[PBEsol ΔSCF on r²SCAN+rVV10 geometries] amorphous Al₂O₃ bearing 7.2 OH groups per square nanometer, C atom (in C12H33HfN4; bonded to 3 H and C; 3.8 Å above the adsorbate-free surface's top heavy atom; one of 3 alike) of reacted Hf(NEtMe)4 (turned into C12H33HfN4 (with H from the slab, on O)), coverage 0.45 per nm² (remark: its lab check passed, but had no case like this; one small patch, and a learned potential made the glass; the surface is metastable, as it has a lower form; other products may be lower): binding energy Eb of the carbon 1s level with respect to the vacuum level of the surface without adsorbates (calibrated to one measured line) = 290.09 eV
[PBEsol ΔSCF on r²SCAN+rVV10 geometries] Si(100)-(2×1), with one Cl on each dimer atom, C atom (in CH3AlCl; bonded to 3 H and Al) of reacted AlMe2Cl (split into CH3AlCl2 (with Cl from the slab, with no bond to the surface) and CH3 (on Si)), coverage 0.85 per nm² (remark: its lab check passed, but had no case like this; other products may be lower): binding energy Eb of the carbon 1s level with respect to the vacuum level of the surface without adsorbates (calibrated to one measured line) = 289.10 eV
[PBEsol ΔSCF on r²SCAN+rVV10 geometries] OH-terminated m-HfO₂(001) (7.6 bridging OH nm⁻²), C atom (in C8H25HfN4; bonded to 3 H and N; C-N 1.47 Å; one of 2 alike) of reacted Hf(NMe2)4 (turned into C8H25HfN4 (with H from the slab, on Hf and O)), coverage 0.95 per nm² (remark: its lab check passed, but had no case like this; other products may be lower): binding energy Eb of the carbon 1s level with respect to the vacuum level of the surface without adsorbates (calibrated to one measured line) = 289.93 eV
[PBEsol ΔSCF on r²SCAN+rVV10 geometries] dried amorphous SiO₂ surface with strained, exposed Si and a free OH density of 1.4 nm⁻², C atom (bonded to H and 2 C; one of 4 alike) of intact adsorbed benzotriazole, coverage 0.69 per nm² (remark: its lab check passed, but had no case like this; one small patch, and a learned potential made the glass; the surface is metastable, as it has a lower form): binding energy Eb of the carbon 1s level with respect to the vacuum level of the surface without adsorbates (calibrated to one measured line) = 291.40 eV
[PBEsol ΔSCF on r²SCAN+rVV10 geometries] amorphous InGaZnO₄ bearing 6.9 OH groups per square nanometer, C atom (bonded to H, 2 C and Mg; C-C 1.42 Å, C-Mg 2.34 Å; one of 5 alike) of intact adsorbed MgCp2, coverage 0.86 per nm² (remark: its lab check passed, but had no case like this; one small patch, and a learned potential made the glass; the surface is metastable, as it has a lower form; partly dissociated, with a bond stretched by over 18%; a bond of the surface opens): binding energy Eb of the carbon 1s level with respect to the vacuum level of the surface without adsorbates (calibrated to one measured line) = 288.61 eV
[r²SCAN ΔSCF on r²SCAN+rVV10 geometries] clean Mo(110), C atom (bonded to 2 H, C and S) of intact adsorbed EtSH, coverage 0.89 per nm² (remark: its lab check passed, but had no case like this; at best metastable, as a reacted form is lower): C 1s XPS peak position on a Fermi-referenced binding-energy scale calibrated with one measured line = 285.17 eV
[PBEsol ΔSCF on r²SCAN+rVV10 geometries] 0.25 ML O(fcc)/Ir(111)-(2×2), C atom (in C14H17Ru; bonded to 2 H and 2 C; one of 2 alike) of the adsorbed product of the step Ru(EtCp)2 → C14H17Ru* + H* (Ru(EtCp)2 dissociates at a C-H bond of an ethyl's CH3), coverage 0.98 per nm² (remark: its lab check passed, but had no case like this; the product may have lower forms): C 1s XPS peak position on a Fermi-referenced binding-energy scale calibrated with one measured line = 283.70 eV
[RPBE ΔSCF on r²SCAN+rVV10 geometries] pristine RuAl (110) facet, C atom (in C2H5O; bonded to 2 H, O and C) of reacted Si(OEt)4 (split into C6H15O3Si (on Al and Ru) and C2H5O (on Al and Ru)), coverage 1.00 per nm² (remark: its lab check passed, but had no case like this; other products may be lower): C 1s XPS peak position on a Fermi-referenced binding-energy scale calibrated with one measured line = 285.90 eV
[r²SCAN ΔSCF on r²SCAN+rVV10 geometries] clean Ru(0001), C atom (in C4H4S; bonded to H, C and S, and to Ru of the surface) of reacted thiophene (rearranged), coverage 0.99 per nm² (remark: its lab check passed, but had no case like this; other products may be lower): C 1s XPS peak position on a Fermi-referenced binding-energy scale calibrated with one measured line = 284.19 eV
[r²SCAN ΔSCF on r²SCAN+rVV10 geometries] bare CoSi2(111), ending in a Si-Co-Si trilayer, C atom (in C2F3O; bonded to O and C, and to Co of the surface) of reacted CF3COOH (split into OH (on Co and Si) and C2F3O (on Co and Si)), coverage 0.91 per nm² (remark: its lab check passed, but had no case like this; other products may be lower): C 1s XPS peak position on a Fermi-referenced binding-energy scale calibrated with one measured line = 285.01 eV
[PBEsol ΔSCF on r²SCAN+rVV10 geometries] clean monoclinic ZrO₂(-111) slab, C atom (in C3H9Si; bonded to 3 H and Si; one of 3 alike) of reacted SiHMe3 (split into C3H9Si (on O) and H (on Zr)), coverage 0.75 per nm² (remark: its lab check passed, but had no case like this; other products may be lower): binding energy Eb of the carbon 1s level with respect to the vacuum level of the surface without adsorbates (calibrated to one measured line) = 289.24 eV